Calculated properties

DFT-PBEsol gives trigonal Al3N7Ti4 (P3m1) an electron-phonon-coupling-weighted log-average phonon energy of 26.7 meV, a defect-free London length λ_L of 86 nm, a superconducting coherence length in the clean limit of 28 nm, a Fermi-surface variation of the superconducting energy gap Δ of 40 % and a λ × mean-squared phonon energy of 970 meV².
DFT-r2SCAN predicts that hexagonal As2MoTa (P-6m2) has a cell volume per atom of 16.7 Å³ per atom.